Sr5Au2O8 in I4/mmm by r2SCAN shifted to the HSE06 gap => refractive index extrapolated to infinite wavelength 2.07, high-frequency dielectric constant 4.28, refractive index at a wavelength of 589 nm 2.13, static electronic birefringence 0.216, 589 nm birefringence 0.251, reciprocal dispersive power 24
Ba3Pt2 in P-3m1 by r²SCAN => barium 5d density of states at the Fermi energy per eV per barium atom 0.64, platinum 5d density of states at the Fermi energy per eV per platinum atom 0.14
Y4NiRh3 in Pmmm by r²SCAN => modulus of elasticity in shear 36.0 GPa, Young's modulus E 97.1 GPa, Poisson's ratio 0.35, crystal density 7.60 g/cm3, bulk modulus of elasticity 108 GPa, elastic anisotropy index Aᵁ 0.01
NbAgAu in P4/nmm by r²SCAN => Bader partial charge averaged over Nb sites 0.53 e, Bader partial charge averaged over Ag sites 0.07 e, Bader partial charge averaged over Au sites -0.59 e
Fe7Ni2 in P-3m1 by r²SCAN => reflectance at 450 nm 54 %, reflectance at 550 nm 59 %, reflectance at 633 nm 62 %, reflectance at 650 nm 63 %
Sr6Br7Cl5 in Amm2 by r2SCAN+rVV10 shifted to the HSE06 gap => refractive index extrapolated to infinite wavelength 1.66, high-frequency dielectric constant 2.76, refractive index at a wavelength of 589 nm 1.69, static electronic birefringence 0.038, 589 nm birefringence 0.041, reciprocal dispersive power 40
ordered ZrIn0.8Ga0.2 in P4/mmm by r²SCAN (remark: metallic, and in good metals electrons carry most of the heat) => B/G 1.84, longitudinal sound velocity 4.80 km s⁻¹, transverse sound velocity 2.70 km s⁻¹, average speed of sound 3.00 km s⁻¹, Debye temperature 322 K, glass limit of κ_lat 0.74 W m-1 K-1
LaAs2P3 in P21/m by r²SCAN => ħω_p 0.48 eV, vF,rms 2.07 ×10⁵ m/s, ρ0λ product 469 ×10⁻¹⁶ Ω m², plasma frequency along the direction where it is lowest 0.32 eV, largest intraband plasma frequency 0.55 eV, resistivity–mean free path product along the best axis 366 ×10⁻¹⁶ Ω m²
LaScIn6 in P4/mmm by r²SCAN => imaginary part of the interband dielectric function at 0.5 eV 63, imaginary part of the interband dielectric function at 0.75 eV 37, imaginary part of the interband dielectric function at 1 eV 38, imaginary part of the interband dielectric function at 1.25 eV 43, imaginary part of the interband dielectric function at 1.5 eV 38, imaginary part of the interband dielectric function at 2 eV 24
HfTiN in C2/m by r²SCAN => number of electrons in occupied 5d states per Hf atom 2.7, occupied Hf 5d band center relative to the Fermi level -2.22 eV, number of electrons in occupied 3d states per Ti atom 2.7, occupied Ti 3d band center relative to the Fermi level -1.93 eV, number of electrons in occupied 2p states per N atom 4.1, occupied N 2p band center relative to the Fermi level -5.27 eV
Al2Si2O5(OH)4 in Cc by r2SCAN+rVV10 => slope of Eg versus pressure 58.6 meV/GPa, calculated band gap volume deformation potential -2.98 eV, calculated direct band gap deformation potential ∂Eg,dir/∂ln V -2.13 eV, bulk modulus of elasticity 50.8 GPa [experiment: Al2Si2O5(OH)4 (kaolinite, P1): bulk modulus = 47.9 GPa]
BaLa4S6 in Cmcm by r2SCAN+rVV10 => D(EF) 0.33 per eV per atom